First-principles data

With harmonic transition-state theory on r²SCAN+rVV10//rev-vdW-DF2, we obtain for MoCl(ads) → Mo(ads) + Cl(ads) on Si-covered Mo(321) (16.2 Si atoms/nm²) (1.11 nm² of surface per periodic cell) (remark: the same calculation in rev-vdW-DF2 missed its lab check on clean surfaces' barriers; the surface itself rearranges; the layer rearranges into a higher form than its reference, and a lower one may exist) a log10 of the reverse rate coefficient in s⁻¹ per surface site at 300 °C, for unit coverages of the reacting species of 9.7.

Calculations on a Ga atom (neighbours O at 1.84, 1.88, 2.01 and 2.02 Å; H at 1.67 Å; nearest metal Zn at 3.11 Å; 1.67 Å from the defect) at an O vacancy holding one H (charge -1; as H on metal; the missing O was bonded to 1 In, 1 Ga and 2 Zn; nearest metals Ga at 1.7 Å, Zn at 2.0 Å, Zn at 2.4 Å, In at 3.1 Å and Ga at 3.2 Å) in amorphous InGaZnO4 with LAK ΔSCF on r²SCAN geometries (remark: not checked against measurements; a learned potential made the glass; it may ionize in a larger cell; metals trap two of the electrons, and in HSE06 such forms are almost never as stable as charge +1; without the cell's charged background, about 0.2 eV higher per unit of positive charge) yield a Ga 2p core-level binding energy shift relative to the Ga average in the defect-free film of -0.51 eV.

With transition-state theory on ωB97M-V//r²SCAN+rVV10, we obtain for the ligand transfer F* + Hacac → acac* + HF, which hands acac to a top Si atom (originally bonded to 3 O and 1 F) on F-covered α-cristobalite SiO2(101), 4.9 F per nm² (simulation cell with a 1.63 nm² cross-section parallel to the surface) (remark: r2SCAN+rVV10 missed its lab check on barriers; the products lie above the transition state) a log10 of the rate of passing over the activation barrier in s⁻¹ per available site, gas reactant at 1 Torr, 150 °C of -8.4, a log10 of the rate of passing over the activation barrier in s⁻¹ per available site, gas reactant at 1 Torr, 250 °C of -6.9, a log10 of the rate of passing over the activation barrier in s⁻¹ per available site, gas reactant at 1 Torr, 350 °C of -5.8, a log10 of the unimolecular rate constant in s⁻¹ at 150 °C, adsorbed state to transition state of -2.0, a log10 of the unimolecular rate constant in s⁻¹ at 250 °C, adsorbed state to transition state of 0.6 and a log10 of the unimolecular rate constant in s⁻¹ at 350 °C, adsorbed state to transition state of 2.4.

With r²SCAN ΔSCF on r²SCAN+rVV10 geometries, we obtain for a surface Hf atom (bonded to 6 O and H, and to C of the adsorbate; 1.5 Å below the adsorbate-free surface's top heavy atom) beside intact adsorbed HfCp(NMe2)3 on bare m-HfO2(-111) surface (at a coverage of 0.76/nm²) (remark: its lab check passed, but had no case like this; its calibration, in a metal, may not carry over; less sure for a transition metal in a compound) a BE(Hf 4f7/2) relative to E_vac of the surface prior to adsorption (single-line experimental calibration) of 21.58 eV.

With HSE06 on r²SCAN+rVV10 geometries, we obtain for tetragonal (P42/nmc) Hf0.5Zr0.5O2 (clamped to the polar phase's (111) plane at -3% biaxial strain, in its own lowest orientation, one quasi-random Hf16Zr16O64 cell) (remark: not checked against measurements; the tetragonal cell is distorted, and is tetragonal only on average) a highest occupied level relative to that of the polar Pca2_1 film, aligned at the anions of -0.26 eV and a conduction band minimum relative to that of the polar Pca21 film (aligned at the anions) of 0.13 eV.

With r²SCAN ΔSCF on r²SCAN+rVV10 geometries, we obtain for an O atom (bonded to C and Si, and to Si of the surface) of intact adsorbed SiMe3(OMe) on bare Si(100), with buckled dimers (p(2×2)) (coverage 0.85 per nm²) (remark: not checked against measurements; at best metastable, as a reacted form is lower) a core-level O 1s binding-energy shift (relative to O bonded to C and Si in gaseous SiMe3(OMe)) of 1.34 eV, an initial-state part of the O 1s shift (relative to O bonded to C and Si in gaseous SiMe3(OMe)) of 3.72 eV and a final-state (screening) part of the O 1s shift (relative to O bonded to C and Si in gaseous SiMe3(OMe)) of -2.38 eV.

Calculations on the gas-phase ligand exchange SiHCl3 + Al(C2H5)3 → SiHCl2CH2CH3 + Al(C2H5)2Cl with ωB97M-V//ωB97X-D3(BJ) yield an Eckart transmission coefficient for the highest-energy transition state at 100 °C of 1, an Eckart transmission coefficient for the highest-energy transition state at 200 °C of 1, an Eckart transmission coefficient for the highest-energy transition state at 300 °C of 1 and an Eckart transmission coefficient for the highest-energy transition state at 400 °C of 1.

With HSE06 on r²SCAN geometries, we obtain for an O atom (bonded to 4 In; 2.34 Å from the defect) at an O vacancy (charge +2; the missing O was bonded to 4 In; nearest metals In at 2.4 Å, In at 2.5 Å, In at 2.6 Å, In at 3.1 Å and In at 3.2 Å) in amorphous InGaO_x (In/Ga = 3/1) (remark: such values missed their lab check; a learned potential made the glass; includes a lasting rearrangement of the glass) a ¹⁷O quadrupole coupling C_Q (eQV_zz/h) of -2.09 MHz.

Calculations on the Rh_6 cluster on Ru(0001) with a 1/4 ML (2×2) O overlayer in hcp hollow sites with r²SCAN+rVV10 (remark: the slab's magnetism may be an artefact; this method missed its lab check; reactions weren't searched for, so a lower one may exist) yield an energy of the surface-bond-breaking configuration relative to the lowest-energy intact configuration of -1.09 eV.

Calculations on the reaction [C2H3O2]* + MoF6 → F* + [C2H3O2]MoF5* at a full inhibitor layer of acetic acid (bound by AcOH + OH* → C2H3O2* + H2O; 5.4 per nm²), less one molecule per cell, on amorphous Al2O3 with 7.2 OH/nm² (10 Pa gas pressure, 1.11 nm² cell) with transition-state theory on r²SCAN+rVV10 (remark: not checked against measurements; from a constrained structure, not a true saddle; one patch of a glass that a learned potential made; the reference layer relaxed to a lower form; the slab has a lower form; with estimated vibrations) yield a log10 of the first-order pre-exponential factor for reaction of the adsorbed species in s⁻¹ at 400 °C of 10.3 and a log10 of the rate constant from the adsorbed state in s⁻¹ at 400 °C of 4.1.

Calculations on an O atom (neighbours Zn at 1.93 Å (which has 4 O), Zn at 1.94 Å (4 O), Zn at 1.97 Å (4 O)) in amorphous In-Zn oxide (In:Zn = 1:1) (defect-free, quenched sample 1, 1 eV broadening, energy scale calibrated to ZnO's measured peak) with LAK with a full core hole on r²SCAN geometries (remark: such values missed their lab check; a learned potential made the glass) yield an O K-edge absorption threshold (taken at a cross-section of 0.25 Mb) of 531.49 eV, an O K-edge XAS centroid (528–548 eV) of 538.39 eV, an energy of the 1st of 2 peaks in the oxygen K-edge X-ray absorption spectrum of 533.1 eV and an E_peak (O K-edge XAS, 2nd of 2 peaks) of 542.3 eV.

Calculations on isopropoxodimethylaluminium adsorbed on a full inhibitor layer of acetic acid (bound by AcOH → C2H3O2* + ½ H2; 7.4 per nm²), less one molecule per cell, on clean W(110) (cell footprint 1.48 nm²) with transition-state theory on optB88-vdW//r²SCAN+rVV10 (remark: not checked against measurements; a better pose may have been missed; the adsorbed precursor has a lower state, perhaps behind a barrier; with estimated vibrations) yield a log10(k_des/s⁻¹) for molecular desorption at 150 °C of 12.1.